Ca3Pd4Sc [P4/mmm] by r2SCAN => heat of formation -0.73 eV/atom
F6Ge2RbTl [C2/c] by r2SCAN => heat of formation -2.36 eV/atom
AtGaS [P21/c] by r²SCAN+rVV10 => heat of formation -0.59 eV/atom
AlRhTi [P-62m] by r2SCAN => heat of formation -0.84 eV/atom